DFT results

| compound | system | functional | remark | result |
|---|---|---|---|---|
| amorphous In-Ga-Zn-O (In:Ga:Zn = 4:2:3) | O atom (bonded to 2 In and 1 Ga; 3.85 Å from the defect) at an O vacancy (charge 0; the missing O was bonded to 1 In, 1 Ga and 2 Zn; nearest metals Ga at 1.7 Å, Zn at 1.9 Å, Zn at 2.0 Å, In at 2.9 Å and Ga at 3.2 Å) | DFT (r2SCAN) | such values missed their lab check; a learned potential made the glass | quadrupole coupling C_Q of ¹⁷O 6.49 MHz; field-gradient asymmetry η 0.18 |
| amorphous In-Ga-Zn-O (In:Ga:Zn = 2:1:1) | O atom (bonded to 4 In at 2.10 to 2.41 Å), sample 5, generated by quenching, no defect introduced | DFT (r2SCAN) | such values missed their lab check; a learned potential made the glass | quadrupole coupling C_Q of ¹⁷O 1.78 MHz; field-gradient asymmetry η 0.88 |
| amorphous In-Ga-Zn-O (In:Ga:Zn = 4:1:1) | O atom (bonded to 2 In and 1 Zn at 1.94 to 2.08 Å), sample 2, generated by quenching, no defect introduced | DFT (r2SCAN) | such values missed their lab check; a learned potential made the glass | quadrupole coupling C_Q of ¹⁷O 4.98 MHz; field-gradient asymmetry η 0.45 |
| low-density a-InGaZnO4 (ρ = 4.75 g/cm³) | O atom (bonded to 1 In, 1 Ga and 1 Zn; 2.58 Å from the defect) at an O vacancy holding one H (charge +1; as H on metal; the missing O was bonded to 2 In and 1 Ga; nearest metals Ga at 1.8 Å, In at 2.3 Å, In at 2.4 Å, Ga at 3.3 Å and Zn at 3.4 Å) | DFT (r2SCAN) | such values missed their lab check; a learned potential made the glass | quadrupole coupling C_Q of ¹⁷O 5.28 MHz; field-gradient asymmetry η 0.42 |
| amorphous indium-zinc oxide (1:3 In:Zn) | O atom (bonded to 3 In and 1 Zn; 2.41 Å from the defect) at an O vacancy holding two H (charge +2; as one H on metal and a hydroxyl; the missing O was bonded to 1 In and 3 Zn; nearest metals Zn at 2.0 Å, Zn at 2.3 Å, Zn at 2.4 Å, In at 2.4 Å and Zn at 3.2 Å) | HSE06 on r2SCAN geometries | such values missed their lab check; a learned potential made the glass | quadrupole coupling C_Q of ¹⁷O 1.93 MHz |
| amorphous In-Ga-Zn-O (In:Ga:Zn = 1:1:4) | O atom (bonded to 1 Ga and 2 Zn; 2.56 Å from the defect) at interstitial H (charge +1; as a hydroxyl; nearest metals Zn at 2.3 Å, Zn at 2.5 Å, Zn at 2.5 Å, In at 2.6 Å and Ga at 2.7 Å) | DFT (r2SCAN) | such values missed their lab check; a learned potential made the glass | quadrupole coupling C_Q of ¹⁷O 5.23 MHz; field-gradient asymmetry η 0.56 |
| amorphous In2O3 | O atom (bonded to 4 In at 2.07 to 2.36 Å), defect-free, quenched sample 2 | LAK on r2SCAN geometries | such values missed their lab check; a learned potential made the glass | quadrupole coupling C_Q of ¹⁷O 2.66 MHz |
| amorphous Ga2O3 | O atom (bonded to 3 Ga; 3.42 Å from the defect) at an O vacancy holding one H (charge -1; as H on metal; the missing O was bonded to 3 Ga; nearest metals Ga at 1.7 Å, Ga at 1.8 Å, Ga at 2.5 Å, Ga at 3.0 Å and Ga at 3.7 Å) | DFT (r2SCAN) | such values missed their lab check; a learned potential made the glass; metals trap two of the electrons, and in HSE06 such forms are almost never as stable as charge +1 | quadrupole coupling C_Q of ¹⁷O 3.87 MHz; field-gradient asymmetry η 0.23 |
| amorphous indium-gallium oxide (1:5 In:Ga) | O atom (bonded to 3 Ga; 2.65 Å from the defect) at an O vacancy holding two H (charge 0; as two H on metals; the missing O was bonded to 3 Ga; nearest metals Ga at 2.0 Å, Ga at 2.0 Å, Ga at 2.5 Å, Ga at 3.2 Å and Ga at 3.6 Å) | HSE06 on r2SCAN geometries | such values missed their lab check; a learned potential made the glass | quadrupole coupling C_Q of ¹⁷O 5.77 MHz |
| amorphous indium-zinc oxide (1:1 In:Zn) | O atom (bonded to 1 In and 3 Zn; 3.13 Å from the defect) at an O vacancy (charge 0; the missing O was bonded to 1 In and 3 Zn; nearest metals In at 1.7 Å, Zn at 1.7 Å, Zn at 1.7 Å, Zn at 2.6 Å and Zn at 3.3 Å) | HSE06 on r2SCAN geometries | such values missed their lab check; a learned potential made the glass | quadrupole coupling C_Q of ¹⁷O -1.49 MHz |
| amorphous indium-zinc oxide (1:5 In:Zn) | O atom (bonded to 1 In and 3 Zn; 3.79 Å from the defect) at an O vacancy holding two H (charge 0; as two H on metals; the missing O was bonded to 1 In and 3 Zn; nearest metals Zn at 2.0 Å, Zn at 2.1 Å, In at 2.4 Å, Zn at 2.6 Å and Zn at 2.6 Å) | LAK on r2SCAN geometries | such values missed their lab check; a learned potential made the glass | quadrupole coupling C_Q of ¹⁷O -2.39 MHz |
| amorphous indium-gallium oxide (3:1 In:Ga) | O atom (bonded to 2 In and 1 Ga; 2.56 Å from the defect) at an O vacancy holding one H (charge +1; as H on metal; the missing O was bonded to 2 In and 2 Ga; nearest metals Ga at 2.0 Å, In at 2.1 Å, Ga at 2.3 Å, In at 2.7 Å and Ga at 3.3 Å) | LAK on r2SCAN geometries | such values missed their lab check; a learned potential made the glass | quadrupole coupling C_Q of ¹⁷O 5.04 MHz |
| amorphous In-Ga-Zn-O (In:Ga:Zn = 3:1:2) | O atom (bonded to 4 In at 2.09 to 2.40 Å), sample 6, generated by quenching, no defect introduced | LAK on r2SCAN geometries | such values missed their lab check; a learned potential made the glass | quadrupole coupling C_Q of ¹⁷O 1.77 MHz |
| amorphous In-Ga-Zn-O (In:Ga:Zn = 5:1:6) | O atom (bonded to 2 In and 1 Zn; 3.66 Å from the defect) at an O vacancy (charge +2; the missing O was bonded to 1 In, 1 Ga and 2 Zn; nearest metals Zn at 2.0 Å, Ga at 2.1 Å, In at 2.3 Å, Zn at 2.8 Å and Zn at 3.0 Å) | HSE06 on r2SCAN geometries | such values missed their lab check; a learned potential made the glass | quadrupole coupling C_Q of ¹⁷O 5.42 MHz |
| amorphous In-Ga-Zn-O (In:Ga:Zn = 3:1:1) | O atom (bonded to 2 In and 1 Ga; to 2 In and 2 Ga without the defect; 3.35 Å from the defect) at an O vacancy (charge 0; the missing O was bonded to 2 In and 1 Zn; nearest metals In at 2.0 Å, Zn at 2.1 Å, In at 2.6 Å, In at 2.7 Å and Ga at 3.4 Å) | DFT (r2SCAN) | such values missed their lab check; a learned potential made the glass; it may ionize in a larger cell | quadrupole coupling C_Q of ¹⁷O 4.46 MHz; field-gradient asymmetry η 0.62 |
| amorphous In-Ga-Zn-O (In:Ga:Zn = 1:3:6) | O atom (bonded to 1 In, 1 Ga and 1 Zn at 1.87 to 2.20 Å), sample 2, generated by quenching, no defect introduced | HSE06 on r2SCAN geometries | such values missed their lab check; a learned potential made the glass | quadrupole coupling C_Q of ¹⁷O 4.35 MHz |
| amorphous In-Ga-Zn oxide (In:Ga:Zn = 5:1:3) | O atom (neighbours Zn at 1.99 Å (which has 4 O), In at 2.13 Å (5 O), In at 2.15 Å (5 O), In at 2.19 Å (5 O); 2.43 Å from the defect) at an O vacancy holding one H (charge +1; as H on metal; the missing O was bonded to 3 In and 1 Zn; nearest metals In at 2.0 Å, In at 2.4 Å, In at 2.5 Å, Zn at 2.9 Å and In at 3.4 Å) | DFT (r2SCAN) | such values missed their lab check; a learned potential made the glass; the structure isn't a minimum in HSE06; the sign means little, as η is near 1 | quadrupole coupling C_Q of ¹⁷O 1.47 MHz; field-gradient asymmetry η 0.86 |
| amorphous In-Ga-Zn-O (In:Ga:Zn = 2:1:3) | O atom (bonded to 1 In, 1 Ga and 2 Zn; to 1 In, 1 Ga and 1 Zn without the defect; 2.15 Å from the defect) at an O vacancy (charge +2; the missing O was bonded to 1 In, 1 Ga and 2 Zn; nearest metals Zn at 1.8 Å, In at 2.1 Å, Zn at 2.5 Å, Ga at 2.7 Å and Zn at 3.1 Å) | DFT (r2SCAN) | such values missed their lab check; a learned potential made the glass; includes a lasting rearrangement of the glass | quadrupole coupling C_Q of ¹⁷O 3.11 MHz; field-gradient asymmetry η 0.65 |
| amorphous gallium-zinc oxide (1:5 Ga:Zn) | O atom (bonded to 4 Zn; 2.74 Å from the defect) at interstitial H (charge +1; as a hydroxyl; nearest metals Zn at 2.4 Å, Zn at 2.4 Å, Zn at 2.6 Å, Zn at 2.8 Å and Zn at 2.8 Å) | LAK on r2SCAN geometries | such values missed their lab check; a learned potential made the glass; includes a lasting rearrangement of the glass | quadrupole coupling C_Q of ¹⁷O 2.28 MHz |
| amorphous In-Ga-Zn-O (In:Ga:Zn = 2:1:2) | O atom (bonded to 1 In, 1 Ga and 1 Zn; 3.54 Å from the defect) at interstitial H (charge -1; as H on metal; nearest metals Zn at 1.7 Å, In at 1.8 Å, In at 2.4 Å, In at 3.1 Å and Zn at 3.6 Å) | DFT (r2SCAN) | such values missed their lab check; a learned potential made the glass; usually not the lowest form at this charge | quadrupole coupling C_Q of ¹⁷O 5.24 MHz; field-gradient asymmetry η 0.17 |
| amorphous indium-zinc oxide (2:1 In:Zn) | O atom (bonded to 4 In; 3.08 Å from the defect) at an O vacancy holding one H (charge +1; as H on metal; the missing O was bonded to 4 In; nearest metals In at 2.1 Å, In at 2.2 Å, In at 2.6 Å, In at 3.0 Å and In at 3.5 Å) | HSE06 on r2SCAN geometries | such values missed their lab check; a learned potential made the glass | quadrupole coupling C_Q of ¹⁷O 1.50 MHz |
| amorphous gallium-zinc oxide (5:1 Ga:Zn) | O atom (bonded to 2 Ga and 2 Zn; 3.51 Å from the defect) at an O vacancy (charge +2; the missing O was bonded to 3 Ga; nearest metals Ga at 2.3 Å, Ga at 2.3 Å, Ga at 2.6 Å, Ga at 2.8 Å and Ga at 3.5 Å) | HSE06 on r2SCAN geometries | such values missed their lab check; a learned potential made the glass | quadrupole coupling C_Q of ¹⁷O 3.74 MHz |